costibite (cobalt sulfoantimonide), neutral sulfur-on-antimony antisite defect (SSb), periodic cell with 24 atoms by PBE => mean density of states in a window of roughly ±0.4 eV centred on EF 0.329 states/eV per atom